[GW (G0W0@PBE)] MoS₂Te₂W (P3m1, no. 156), +1.5% (0001) biaxial strain: computed electronic band gap = 0.58 eV
[WC] cubic strontium stannate (Pm3̄m, no. 221), at a pressure of 3 GPa: computed electronic band gap = 1.12 eV; vs experiment: SrSnO3 (Pnma) at ambient pressure: band gap 4.0 eV (approximate value)